Computed values

- SnRuLa3 (space group P2_1/m), (0 1 0) slab, 3.6 Å thick layer: PBEsol near-Fermi-level density of states (DOS, window half-width ≈ 0.2 eV) 1.344 states/eV per atom
- Sn3Ti2S6Se4 (space group C2/m), freestanding sheet, thickness of 2 layers: HSE03 near-Fermi-level density of states (DOS, window half-width ≈ 0.2 eV) 0.154 states/eV per atom
- Mn3C2 (space group R-3c), (0001) slab, 4.4 Å thick layer: PBEsol near-Fermi-level density of states (DOS, window half-width ≈ 0.2 eV) 0.622 states/eV per atom, spin polarization near the Fermi level -16.64 %, maximum spin magnetic moment on a single atom 2.208 Bohr magnetons
- Au3O4 (space group P2_1/c), (0 0 1) slab, 8.1 Å thick layer: r2SCAN+rVV10 near-Fermi-level density of states (DOS, window half-width ≈ 0.2 eV) 0.859 states/eV per atom
- Ag3Te (space group P6_3/mmc), (10-10) slab, 10.7 Å thick layer: optB86b-vdW near-Fermi-level density of states (DOS, window half-width ≈ 0.2 eV) 0.110 states/eV per atom
- Fe2WV, slab model of the (110) surface, with a thickness of about 8 Å: WC near-Fermi-level density of states (DOS, window half-width ≈ 0.2 eV) 1.061 states/eV per atom
- CuMgCa (space group P-62m), (10-10) slab, 19.5 Å thick layer: HSE06 (remark: doubtful) near-Fermi-level density of states (DOS, window half-width ≈ 0.2 eV) 0.464 states/eV per atom
- NiTiSi2 (space group P4/nmm), (1 0 1) slab, 9.8 Å thick layer: LDA near-Fermi-level density of states (DOS, window half-width ≈ 0.2 eV) 0.711 states/eV per atom
- Sn6CuCo (space group R-3): PBEsol near-Fermi-level density of states (DOS, window half-width ≈ 0.2 eV) 0.567 states/eV per atom
- Sc3SbSe2 (space group C2/c), (0 1 0) slab, 11.7 Å thick layer: PBEsol near-Fermi-level density of states (DOS, window half-width ≈ 0.2 eV) 0.654 states/eV per atom
- L12-ordered Cu3Ag, (1 1 1) slab, 8.6 Å thick layer: PBEsol near-Fermi-level density of states (DOS, window half-width ≈ 0.2 eV) 0.268 states/eV per atom
- La2YO3 (space group P-3m1), (10-10) surface, 12.1 Å film: r²SCAN near-Fermi-level density of states (DOS, window half-width ≈ 0.2 eV) 0.408 states/eV per atom
- Au3Y2Ca (space group P4/mmm): WC near-Fermi-level density of states (DOS, window half-width ≈ 0.2 eV) 0.677 states/eV per atom
- NiIrScMg (space group F-43m), (1 1 0) slab, 8.8 Å thick layer: r²SCAN near-Fermi-level density of states (DOS, window half-width ≈ 0.2 eV) 0.416 states/eV per atom
- Nb3CN2 (space group P-62m), (10-10) slab, 4.4 Å thick layer: PBEsol near-Fermi-level density of states (DOS, window half-width ≈ 0.2 eV) 0.784 states/eV per atom
- HfNbCN (space group P3m1): PBEsol near-Fermi-level density of states (DOS, window half-width ≈ 0.2 eV) 0.300 states/eV per atom, Voigt–Reuss–Hill shear modulus 159.9 GPa, E_VRH 405.6 GPa, c11 544.7 GPa, c12 171.6 GPa, c13 150.5 GPa
- PtHf3S4Te4 (space group P2/m), freestanding sheet, thickness of 2 layers: LDA near-Fermi-level density of states (DOS, window half-width ≈ 0.2 eV) 0.286 states/eV per atom
- CuNiPdLa2 (space group P2_1/m), (0 1 0) slab, 6.2 Å thick layer: r²SCAN near-Fermi-level density of states (DOS, window half-width ≈ 0.2 eV) 0.623 states/eV per atom
- In2AlSb3 (space group Cmc21), (100) surface, 8.9 Å film: PBEsol near-Fermi-level density of states (DOS, window half-width ≈ 0.2 eV) 0.421 states/eV per atom
- AlZn4Pt2Si (space group P-6m2), (11-20) slab, 8.4 Å thick layer: BLYP near-Fermi-level density of states (DOS, window half-width ≈ 0.2 eV) 0.226 states/eV per atom
- SrTaIr (space group P4/nmm), (100) surface, 6.8 Å film: MVS near-Fermi-level density of states (DOS, window half-width ≈ 0.2 eV) 1.151 states/eV per atom
- Ag7Cu3 (space group P4/mmm), (101) surface, 8.5 Å film: TASK near-Fermi-level density of states (DOS, window half-width ≈ 0.2 eV) 0.275 states/eV per atom
- Sn3TaS8 (space group C2/m), freestanding sheet, 1 layer thick: r2SCAN+D3(BJ) near-Fermi-level density of states (DOS, window half-width ≈ 0.2 eV) 0.140 states/eV per atom
- AgPt8 (space group P-31m), (10-10) slab, 8.3 Å thick layer: rVV10 near-Fermi-level density of states (DOS, window half-width ≈ 0.2 eV) 1.751 states/eV per atom
- AlGaCu (space group P4/nmm), (1 0 0) slab, 10.2 Å thick layer: optB88-vdW (remark: doubtful) near-Fermi-level density of states (DOS, window half-width ≈ 0.2 eV) 0.281 states/eV per atom
- Y3ScIn4 (space group P4/mmm), (110) surface, 10.3 Å film: HSE06 near-Fermi-level density of states (DOS, window half-width ≈ 0.2 eV) 0.597 states/eV per atom
- Nb2Zr3N5 (space group C2/m), (1 0 0) slab, 4.6 Å thick layer: PBEsol near-Fermi-level density of states (DOS, window half-width ≈ 0.2 eV) 0.692 states/eV per atom
- Sn3AgNi3 (space group Cm), (0 1 0) slab, 6.1 Å thick layer: r²SCAN near-Fermi-level density of states (DOS, window half-width ≈ 0.2 eV) 0.532 states/eV per atom
- CaRuBN (space group P4/nmm), (100) surface, 7.1 Å film: v2-sregTM near-Fermi-level density of states (DOS, window half-width ≈ 0.2 eV) 0.609 states/eV per atom
- SnTi2N (space group R3m), (11-20) slab, 6.1 Å thick layer: PBEsol near-Fermi-level density of states (DOS, window half-width ≈ 0.2 eV) 0.591 states/eV per atom
- SnZnYb (space group P6_3mc), (10-10) slab, 15.9 Å thick layer: r²SCAN (remark: doubtful) near-Fermi-level density of states (DOS, window half-width ≈ 0.2 eV) 2.760 states/eV per atom
- LiMoOsAl (space group F-43m), (110) surface, 8.5 Å film: MS-PBEl near-Fermi-level density of states (DOS, window half-width ≈ 0.2 eV) 0.678 states/eV per atom